Computed values

Rh5Sc6Ge(001) surface in Immm, 20.5 Å thick film by HSE06 (remark: doubtful: it includes the strain energy of another functional's geometry) => surface formation energy 1.66 J m⁻²
Nb2Ta6Ti(11-20) surface in P-3m1, 4.6 Å thick film by HSEsol (remark: doubtful: it includes the strain energy of another functional's geometry) => surface formation energy 2.64 J m⁻²
Pt2Nb(100) surface in Immm, 4.2 Å thick film by r2SCAN => surface formation energy 2.44 J m⁻²
AlTiZrSc(100) surface in P4/nmm, 10.4 Å thick film by MACE-MPA-0 (machine-learned potential) => surface formation energy 1.45 J m⁻²